Calculated properties

sulvanite-type Cu3Se4Ta, temperature: 600, doping: 20
functional: r2SCAN
hole power factor ratio, most favourable axis to randomly oriented grains: 1.00

BaLiP [P6_3/mmc, #194], temperature: 600, doping: 20
functional: r2SCAN
hole power factor ratio, most favourable axis to randomly oriented grains: 1.07